DFT results

I incorporated on the S sublattice (I_S) (next to 1 Cd and 3 Mg) in trigonal Cd2MgS2Te (space group No. 156) (1 in 18) was studied in hybrid DFT (HSE06), where its theoretical widest DOS gap near the Fermi level EF equals 0.935 eV and its theoretical gap between the highest occupied and lowest unoccupied levels equals 0.000 eV.

Pb2AuI7 (space group P-1) was studied in hybrid DFT (HSE06) (remark: doubtful), where its theoretical widest DOS gap near the Fermi level EF equals 1.570 eV.

Within DFT-PBEsol, orthorhombic AlGa5N6 (space group No. 25) is found to have a theoretical widest DOS gap near the Fermi level EF of 1.991 eV and a theoretical gap between the highest occupied and lowest unoccupied levels of 1.991 eV.

A neutral Te-on-S antisite defect (Te_S) (site 1 of 2) in trigonal Hf3S5Te (space group No. 157) (27-atom cell) was studied in HSE06+D3(BJ), where its theoretical widest DOS gap near the Fermi level EF equals 1.101 eV and its theoretical gap between the highest occupied and lowest unoccupied levels equals 1.101 eV.

tetragonal Al2InN4Y (space group No. 82) was studied in hybrid DFT (HSE06), where its theoretical widest DOS gap near the Fermi level EF equals 3.031 eV and its theoretical gap between the highest occupied and lowest unoccupied levels equals 3.031 eV.

Within DD-r2SCANH, N substituting for O in SrCa2TeO6 (space group R-3) (1 in 18) is found to have a theoretical widest DOS gap near the Fermi level EF of 4.343 eV, a theoretical gap between the highest occupied and lowest unoccupied levels of 4.343 eV, a net μ_spin per cell of 1 μ_B and a maximum local spin moment of 0.733 μ_B.

Within hybrid DFT (HSE06), a neutral Zn-on-Ga antisite defect (Zn_Ga) in monoclinic AlGaN4Zn3 (space group No. 9) (36-atom cell) is found to have a theoretical widest DOS gap near the Fermi level EF of 0.987 eV, a theoretical gap between the highest occupied and lowest unoccupied levels of 0.866 eV, a net μ_spin per cell of 1 μ_B and a maximum local spin moment of 0.323 μ_B.

Neutral interstitial H (H_i) in rhombohedral GaN8ScY6 (space group No. 166) (48-atom cell) was studied in hybrid DFT (HSE06), where its theoretical widest DOS gap near the Fermi level EF equals 1.254 eV and its theoretical gap between the highest occupied and lowest unoccupied levels equals 0.000 eV.

triclinic B2CaO4 (space group No. 1) was studied in hybrid DFT (HSE06), where its theoretical widest DOS gap near the Fermi level EF equals 7.600 eV and its theoretical gap between the highest occupied and lowest unoccupied levels equals 7.600 eV.

Within DD-RSH-CAM, a neutral Mn-on-Ca antisite in CaMnF6 (space group R-3) (32-atom cell) is found to have a theoretical widest DOS gap near the Fermi level EF of 3.707 eV, a theoretical gap between the highest occupied and lowest unoccupied levels of 3.707 eV, a net μ_spin per cell of 17 μ_B and a maximum local spin moment of 4.379 μ_B.

monoclinic ordered Sn0.0625Ge0.125Si0.8125 (space group No. 8) was studied in hybrid DFT (HSE06), where its theoretical widest DOS gap near the Fermi level EF equals 0.703 eV and its theoretical gap between the highest occupied and lowest unoccupied levels equals 0.703 eV.

orthorhombic AlMgNO (space group No. 29) was studied in MGGAC, where its theoretical widest DOS gap near the Fermi level EF equals 3.966 eV and its theoretical gap between the highest occupied and lowest unoccupied levels equals 3.966 eV.

Ga incorporated on the Hg sublattice (Ga_Hg) (site 1 of 3) in monoclinic BeHg5Te6 (space group No. 8) (1 in 15) was studied in hybrid DFT (HSE06), where its theoretical widest DOS gap near the Fermi level EF equals 0.394 eV and its theoretical gap between the highest occupied and lowest unoccupied levels equals 0.000 eV.

Au incorporated on the W sublattice (Au_W) in tetragonal CaO4W (space group No. 88) (1 in 8) was studied in DFT-PBEsol, where its theoretical widest DOS gap near the Fermi level EF equals 1.283 eV and its theoretical gap between the highest occupied and lowest unoccupied levels equals 0.310 eV.

Lu substituting for Sr in Sr2AlNbO6 (space group Fm-3m) (1 in 8) was studied in DSH, where its theoretical widest DOS gap near the Fermi level EF equals 4.774 eV, its theoretical gap between the highest occupied and lowest unoccupied levels equals 0.000 eV and its maximum local spin moment equals 0.223 μ_B.

Within hybrid DFT (HSE06), monoclinic ordered PbS0.75Te0.25 (space group No. 6) is found to have a theoretical widest DOS gap near the Fermi level EF of 0.824 eV and a theoretical gap between the highest occupied and lowest unoccupied levels of 0.824 eV.